Simulation summary

OH-terminated amorphous InGaZnO4 (6.9 OH nm⁻²), surface O atom (bonded to Ga and In, and to Hf of the adsorbate; 0.4 Å below the adsorbate-free surface's top heavy atom) beside reacted Hf(NEtMe)4 (turned into C12H33HfN4 (with H from the slab, on Ga and O)), coverage = 0.43/nm2 | r²SCAN+rVV10 (remark: one small patch, and a learned potential made the glass; the surface is metastable, as it has a lower form; other products may be lower) | O–Ga bond length 1.93 Å | O–In bond length 2.06 Å | r(O_surf–Hf_ads) 2.11 Å
PtAl (space group P2_13), free-standing (100) nanofilm (thickness 1.22 nm), 10 atomic layers thick, Al/Pt termination on both sides, each cut 0.92 Å above the adjacent Al/Pt layer, ordered O adsorption on the top side at a coverage of 4.2 atoms/nm² | r2SCAN | adsorbate height h_O measured from the film's topmost atom 0.80 Å | minimum distance between adsorbed O and its nearest Al neighbor 1.78 Å | minimum distance between adsorbed O and its nearest Pt neighbor 2.15 Å
gas-phase reaction Ti(CH3)Cl3 + HI → Ti(CH3)Cl2I + HCl | PBE0-D3(BJ)//ωB97X-D3(BJ) (remark: the same calculation in ωB97M-V missed its lab check on transition metals' reaction enthalpies) | enthalpy change of the reaction at 298 K 11.0 kJ/mol
reaction Rh(MeCp)(chd)* → Rh(MeCp)* + chd* on Rh(111) precovered with 7.6 O per nm², 1.57 nm² cell, chd: 1,3-cyclohexadiene | rev-vdW-DF2 (remark: this method missed its lab check on clean surfaces' barriers; includes a transfer of charge that depends on the cell, and is probably overstated; the layer has a lower arrangement that the search missed; the search may have missed a lower arrangement of the layer; DFT didn't follow the whole path) | activation barrier relative to the adsorbed reactant 0.73 eV
gas-phase reaction W(OH)2F4 + H2O → W(OH)3F3 + HF | transition-state theory with Eckart tunneling on ωB97M-V//ωB97X-D3(BJ) (remark: this method missed its lab check on rates) | base-10 logarithm of the limiting high-pressure rate constant k∞ in cm³ molecule⁻¹ s⁻¹ at 100 °C -23.0 | base-10 logarithm of the limiting high-pressure rate constant k∞ in cm³ molecule⁻¹ s⁻¹ at 200 °C -21.3 | base-10 logarithm of the limiting high-pressure rate constant k∞ in cm³ molecule⁻¹ s⁻¹ at 300 °C -20.2 | base-10 logarithm of the limiting high-pressure rate constant k∞ in cm³ molecule⁻¹ s⁻¹ at 400 °C -19.5
corundum (Al2O3), F–vacancy complex (FO–VO), spin state with total moment 1 μB for defect charge +2 and 0 μB for defect charge +1 | HSE06 (remark: the pair isn't bound at some charges; such values missed their lab check) | FWHM at 0 K of the luminescence from electron capture by a centre of charge +2 0.75 eV | free-to-bound emission linewidth at 0 K (hole capture in charge state +1) 0.78 eV
a-HfO2-coated a-In2O3, O atom (bonded to 1 H at 0.98 Å and 3 In at 2.19 to 2.28 Å; bonded to the added H; 3.1 Å into the amorphous In2O3 from the interface) at an In vacancy with added 3 H (charge +6; 3.0 Å into the amorphous In2O3 from the interface) in a stack | PBEsol ΔSCF on HSE06 geometries (remark: atoms' shifts narrowly missed their lab check; one small model of the interface; includes a wider rearrangement of the stack; an unsure alignment) | defect-induced shift in the O 1s binding energy of the same atom 2.38 eV | initial-state part of the defect-induced O 1s BE shift (same atom, with vs. without the defect) 1.69 eV | final-state contribution to the O 1s core-level shift relative to the same atom without the defect 0.69 eV
Si on Ga's site with added H near the interface of Al2O3 on GaN(0001), 0.9 Å into the GaN from interface 1, the Ga face, (0001), of GaN against Al2O3 | HSE06 (remark: one site in one model; the passivant doesn't stay bonded at the defect; this method missed its lab check) | (+2/0) charge transition level above the VBM of GaN 2.66 eV
HfZrO4 (space group Pc), C–Ti complex (CO–TiHf), polar orthorhombic phase, alternating Hf/Zr (001) layers, charge state +1, S = 1/2, O site coordinated by 2 Hf and 1 Zr (average distance 2.11 Å), approximately C1 symmetry | r²SCAN on HSE06 geometries (remark: this charge is never the stable one) | total spin population on the C atoms 0.60 electrons | total spin population on the Hf atoms 0.06 electrons | total spin population on the O atoms 0.27 electrons | total spin population on the Ti atoms -0.03 electrons | total spin population on the Zr atoms 0.10 electrons
HCl adsorbed on a silicon-terminated Mo3Si(110) slab precovered with 8.9 chlorine atoms per nm², 1.35 nm² surface supercell | RPBE//rev-vdW-DF2 (remark: the same calculation in rev-vdW-DF2 missed its lab check on clean surfaces) | surface binding energy of the adsorbate, Eb (negative if bound) 0.00 eV | adsorption energy relative to that on the clean surface (positive = destabilized) -0.12 eV
reaction Co(EtCp)* → Co(cyclo[C(CHCH3)CHCHCHCH])* + H* on Co/Si-terminated CoSi2(110) | r²SCAN+rVV10//rev-vdW-DF2 (remark: this method puts whole depositions too far uphill; the surface itself rearranges) | ΔrE for separately adsorbed species -0.12 eV
SrO (space group Fm-3m), cleavage fracture on (211) planes, stepped cut, 7.30 × 8.94 Å cell | HSE06 on r²SCAN geometries (remark: not checked against measurements; may depend on the slab's thickness) | ideal work of separation to form two relaxed surfaces in the most favorable configuration found with r2SCAN 2.41 J/m^2
amorphous In-Ga-Zn-O (In:Ga:Zn = 4:2:3), O atom (bonded to 2 In and 1 Zn; 3.17 Å from the defect) at an O vacancy (charge 0; the missing O was bonded to 1 In, 1 Ga and 2 Zn; nearest metals Ga at 1.5 Å, Zn at 1.7 Å, Zn at 2.1 Å, In at 2.4 Å and Zn at 3.4 Å) | HSE06 on r²SCAN geometries (remark: such values missed their lab check; a learned potential made the glass) | C_Q(¹⁷O) 4.68 MHz
vitreous As2Se3, reaction As-Se + HF → As-F + H-Se of one molecule with one As-Se bond, bare glass before the molecule comes, one 2.43 Å As–Se bond chosen for a low-energy product, attacked As bonded to 3 Se, leaving Se bonded to 2 As at 88° to the reacting bond | r²SCAN+rVV10 (remark: a learned potential made the glass) | QTAIM charge of the attacked As center 0.54 e | Bader effective charge of the departing Se atom -0.36 e
GaN (space group P6_3mc), Ti_Ga at an a-type edge threading dislocation, Burgers vector 1/3⟨11-20⟩, line along [0001], glide plane (1-100), core structure: 8 ring, one defect per 10.4 Å of line | HSE06 on r²SCAN geometries (remark: not checked against measurements) | lowest-formation-energy charge state in the dislocation core, EF at midgap 1 e | most stable charge state in the bulk with the Fermi level at mid-gap 1 e | ε(+1/-1) − E_VBM,bulk at the core 2.37 eV | bulk defect level (+1/0) above Ev 2.94 eV
Al (space group Fm-3m), O interstitial at the (1/2)⟨110⟩ dislocation of 60° character, b = 1/2⟨110⟩, ξ ∥ ⟨110⟩, (111) glide plane, defect repeated periodically every 8.5 Å along the line | RPBE on PBEsol geometries (remark: the same calculation in r2SCAN missed its lab check) | segregation energy to the dislocation, sign chosen so that positive means attraction 0.15 eV
cubic Y2O3, Ni dopant on an Y site (NiY), Y site, CN = 6 (O), d_avg = 2.28 Å, M = 1 μB (q = -2), 0 μB (q = -3), metastable at q = -2 | r2SCAN (remark: it has rearranged away from the named sites; such barriers missed their lab check, and real ones can be far lower) | classical electron-capture energy barrier from the crossing of the configuration-coordinate curves, initial charge -2 0.07 eV | Marcus-theory energy barrier to electron capture, initial charge -2 0.06 eV
aniline adsorbed on GaAs(100)-(2×2), ending in As-S pairs, adsorbed as the whole molecule, 0.78 per square nanometre | r²SCAN+rVV10 | distortion energy of the surface on adsorption 0.03 eV | molecular deformation energy on adsorption 0.01 eV | interaction energy of the deformed adsorbate and surface -0.71 eV | nonlocal correlation contribution to the adsorption energy (dispersion) -0.37 eV
CH2CHCCCHCHC(ads) on Ir(100) | rev-vdW-DF2 | d_min(C–Ir), adsorbate C to surface Ir 1.90 Å | largest C-C bond length inside the adsorbate 1.49 Å
perovskite CaTiO3 supercell of 8 formula units with 1 Ti replaced by Ga and another 1 by Ta, lowest-energy config. found, stress = 0, SG P1, pseudocubic a ≤ b ≤ c | PBEsol (remark: not checked against measurements; includes local shifts around the defects) | mean Ti polar displacement ⟨ua⟩ 0.015 Å | mean Ti polar displacement along the b axis 0.016 Å | polar displacement parallel to c averaged over titanium sites 0.025 Å
NiAl (space group Pm-3m), in shear on (110) along [1-10], other stresses relaxed | r2SCAN | Ni–Ni distance for the most elongated Ni–Ni neighbor pair under 38.5% shear strain 3.618 Å | Ni–Ni distance for the most elongated Ni–Ni neighbor pair under 42% shear strain 3.689 Å | Ni–Ni distance for the most elongated Ni–Ni neighbor pair under 45.5% shear strain 3.758 Å
ZrO2(-111) (monoclinic, clean surface), ordered monolayer of the phosphonic acid C11H25O4P (R-PO(OH)2 → RPO3H* + H*, R = 11-hydroxyundecyl, H* on a surface anion), grafting density 2.25 molecules/nm², 1 per simulation cell | rev-vdW-DF2 (remark: this kind of calculation missed its lab check; such tilts were far too large; protons moved, so the layer isn't quite the equation's product) | chain tilt θt away from the perpendicular to the surface 67 °
wurtzite-type ZnO containing Y at 4.17% of cation sites and charge-balancing cation vacancies at 2.08% of cation sites, unstressed, one Zn45Y2O48 SQS, uniform polarity inversion across the flat-layer hexagonal state | PBEsol (remark: includes an atom's hop to another site) | Ps along c (ΔP/2) 85.5 μC/cm2
α-cristobalite SiO2(101) with 4.9 single silanols per nm², band of the bend of CH bonded to two C and Hf (mixed with the C-C stretch of CH bonded to two C and Hf; the highest in wavenumber of 6 such; 4 modes per cell) at the reacting site after the step O-H* + HfCp2Me2 → O-Hf(C5H5)2Me* + CH4, 1.6 nm² cell | PBEsol (remark: not checked against measurements; the product may have lower forms) | absolute IR intensity A per cell (E-field perpendicular to the surface) 3.4 km/mol
hexagonal La2O3 (space group P-3m1), Ge dopant on a La site (GeLa), spin state with total moment 0 μB for defect charge -1 and 1 μB for defect charge -2 | HSE06 (remark: one charge is never the lowest (negative U); from an extrapolated curve; such values missed their lab check) | E(q = -2, Req of q = -1) − E(q = -2, Req of q = -2) 2.02 eV
Hf0.5Zr0.5O2 (orthorhombic, (100) orientation) on Al2O3 (amorphous), O atom (bonded to 2 Al at 1.84 to 2.14 Å, 1 Hf at 2.22 Å and 1 Zr at 2.32 Å; 2.2 Å from the defect's centre; 0.1 Å into the amorphous Al2O3 from the interface) at an O vacancy (charge +2; at the interface) in a stack | HSE06 ΔSCF (remark: atoms' shifts narrowly missed their lab check; one small model of the interface; the alloy is an ordered stand-in) | defect-induced shift in the O 1s binding energy of the same atom 0.69 eV
the transition state of the gas-phase protolysis Ta(CH3)3Cl2 + N2H4 → Ta(NH2NH)(CH3)2Cl2 + CH4, singlet path | ωB97X-D3(BJ) | Ta···C separation in the bond undergoing cleavage 2.41 Å | Ta-C Mayer bond order (breaking bond) 0.63 | H···N separation in the bond undergoing cleavage 1.25 Å | H-N Mayer bond order (breaking bond) 0.41 | incipient Ta–N bond distance 2.18 Å | Mayer bond order between the bond-forming Ta and N atoms 1.04
gas-phase protolysis Pt(CH3)2CpCl + HCl → Pt(CH3)CpCl2 + CH4 | ωB97X-D3(BJ) | entropy of the singlet transition state for step 2 of 2 relative to the separated reactants at 298 K and 1 bar -127.8 J/(mol K) | zero-point energy contribution to the transition-state enthalpy relative to the separated reactants (singlet pathway, step 2 of 2) 8.0 kJ/mol
the product complex of the gas-phase abstraction Si(OCH3)4 + F → Si(OCH2)(OCH3)3 + HF, doublet | PW6B95-D3(BJ)//ωB97X-D3(BJ) (remark: not checked against measurements) | H − H(separated reactants) at 298 K -191.2 kJ/mol
an isolated pair of neutral V and Zr atoms, lowest electronic state found, head-on collision, by centre-of-mass energy | scalar-relativistic CCSD(T) (remark: not checked against measurements) | minimum internuclear distance at a collision energy of 30 eV 1.248 Å | minimum internuclear distance at a collision energy of 100 eV 1.016 Å | minimum internuclear distance at a collision energy of 1000 eV 0.577 Å | minimum internuclear distance at a collision energy of 3000 eV 0.3977 Å
ZrSiO4 (space group I4_1/amd), La dopant on a Zr site (LaZr), spin state with total moment 2 μB for defect charge +1 and 1 μB for defect charge 0 | r2SCAN (remark: less sure for a partly filled level; one charge would lose its carrier to a band; depends on the cell's size; such values missed their lab check) | FWHM at 0 K of the luminescence from electron capture by a centre of charge +1 0.40 eV
HfC (space group Fm-3m), Rh migration by the vacancy mechanism, on Hf's site, paired with a vacancy of Hf | RPBE on r²SCAN geometries (remark: not checked against measurements) | Eb(solute–vacancy), with Eb > 0 for attraction 1.35 eV